Calculated properties

We ran harmonic transition-state theory on r²SCAN+rVV10//rev-vdW-DF2 on SiH3SiH2* → SiH3* + SiH2* on Ru(0001) (remark: the same calculation in rev-vdW-DF2 missed its lab check on barriers; an adsorbate has partly split) and found that its log10 of the rate constant of the forward reaction in s⁻¹ at 200 °C is 9.0, its log10 of the rate constant of the forward reaction in s⁻¹ at 300 °C is 9.7 and its log10 of the rate constant of the forward reaction in s⁻¹ at 400 °C is 10.1. When the reaction Mo(PhMe)* → Mo* + PhMe* on Mo(110) is calculated with harmonic transition-state theory on RPBE//rev-vdW-DF2, the log10 of the rate constant of the forward reaction in s⁻¹ at 200 °C is 9.7, the log10 of the rate constant of the forward reaction in s⁻¹ at 300 °C is 10.3, the log10 of the rate constant of the forward reaction in s⁻¹ at 400 °C is 10.7 and the log₁₀(k_−1/s⁻¹), reverse step, per site with θ = 1 for each reacting adsorbate, T = 300 °C is 8.1. When the reaction N2H4* + Cl* → NH2NH* + HCl* on Rh(211) is calculated with harmonic transition-state theory on optB88-vdW//rev-vdW-DF2 (remark: the same calculation in rev-vdW-DF2 missed its lab check on barriers; freeing the products takes more than this barrier; a reactant or product has no intact minimum), the log10 of the forward rate constant in s⁻¹ at 200 °C, per site at unit coverages is -1.9, the log10 of the forward rate constant in s⁻¹ at 300 °C, per site at unit coverages is 0.9 and the log10 of the forward rate constant in s⁻¹ at 400 °C, per site at unit coverages is 2.9. When the *Si(CH3)2(OC(CH3)(CHC(CH3)(O))) → *acac + *Si(CH3)2 step on iridium (111) (acac: acetylacetonate) is calculated with harmonic transition-state theory on r²SCAN+rVV10//rev-vdW-DF2 (remark: the same calculation in rev-vdW-DF2 missed its lab check on barriers), the log10 of the rate constant of the forward reaction in s⁻¹ at 200 °C is 5.1, the log10 of the rate constant of the forward reaction in s⁻¹ at 300 °C is 6.5, the log10 of the rate constant of the forward reaction in s⁻¹ at 400 °C is 7.5 and the log₁₀(k_−1/s⁻¹), reverse step, per site with θ = 1 for each reacting adsorbate, T = 300 °C is 7.4. We ran harmonic transition-state theory on optB88-vdW//rev-vdW-DF2 on the reaction of adsorbed TaHF4 with adsorbed H to form adsorbed TaF4 and adsorbed H2 on the Al-terminated (110) facet of Al3Ta (remark: the same calculation in rev-vdW-DF2 missed its lab check on barriers) and found that its log10 of the forward rate constant in s⁻¹ at 200 °C, per site at unit coverages is 5.3, its log10 of the forward rate constant in s⁻¹ at 300 °C, per site at unit coverages is 6.7, its log10 of the forward rate constant in s⁻¹ at 400 °C, per site at unit coverages is 7.6 and its log₁₀(k_−1/s⁻¹), reverse step, per site with θ = 1 for each reacting adsorbate, T = 300 °C is 4.0.